First-principles data

Si-I, substitutional Pd impurity, charge +1, spin 1/2, about C3v symmetry, nucleus: Si with 4 Si at 2.34 to 2.37 Å, 6.1 Å from the atom with the most spin, mean of 3 alike
functional: DD-PBE0 on HSE06 geometries
remark: the isotropic part lacks core polarization
²⁹Si Fermi contact term: -16.8 MHz
anisotropic ²⁹Si hyperfine constant b (A∥ = a + 2b): -4.31 MHz

β-Si3N4 (space group P63/m), P on Si's site next to a vacancy of N, charge -1, spin 1/2, on the N site with 3 Si at a mean 1.74 Å, about C1 symmetry, nucleus: Si with 4 N at 1.71 to 1.74 Å, 3.03 Å from the atom with the most spin
functional: r2SCAN on HSE06 geometries
remark: this charge is never the stable one; the isotropic part lacks core polarization
²⁹Si Fermi contact term: -30.8 MHz
anisotropic ²⁹Si hyperfine constant b (A∥ = a + 2b): -1.95 MHz

sinoite (Si2N2O), Ti atom occupying a Si lattice site, charge -2, spin 1, about C1 symmetry, nucleus: Si with 3 N at 1.64 to 1.75 Å and 1 O at 1.65 Å, 3.13 Å from the atom with the most spin
functional: PBEsol on HSE06 geometries
remark: this charge is never the stable one; the ground state is unsure; the isotropic part lacks core polarization
²⁹Si Fermi contact term: -21.5 MHz
anisotropic ²⁹Si hyperfine constant b (A∥ = a + 2b): 0.61 MHz

alpha-quartz SiO2, complex formed by an interstitial H atom and an interstitial H atom, charge -1, spin 1/2, about C2 symmetry, nucleus: Si with 4 O at 1.58 to 1.63 Å, 2.71 Å from the atom with the most spin, mean of 2 alike
functional: DD-PBE0 on HSE06 geometries
remark: this charge is never the stable one; the isotropic part lacks core polarization
²⁹Si Fermi contact term: -1.61 MHz
anisotropic ²⁹Si hyperfine constant b (A∥ = a + 2b): -0.38 MHz

4H-SiC, Zn atom occupying a Si lattice site, 4H polytype, charge 0, spin 1, on the hexagonal site of Si, about Cs symmetry, nucleus: Si with 4 C at 1.87 to 1.90 Å, 3.71 Å from the atom with the most spin, mean of 2 alike
functional: r2SCAN on HSE06 geometries
remark: rough, as it's sensitive to the k-mesh; the isotropic part lacks core polarization
²⁹Si Fermi contact term: 10.9 MHz
anisotropic ²⁹Si hyperfine constant b (A∥ = a + 2b): -1.10 MHz

zinc blende SiGe, complex formed by a Si-site vacancy and an interstitial H atom, an ordered alloy, charge -1, spin 1, about C3v symmetry, nucleus: Si with 4 Ge at 2.40 to 2.43 Å, 2.43 Å from the atom with the most spin, mean of 6 alike
functional: r2SCAN on HSE06 geometries
remark: the isotropic part lacks core polarization
²⁹Si Fermi contact term: -16.0 MHz
anisotropic ²⁹Si hyperfine constant b (A∥ = a + 2b): -2.97 MHz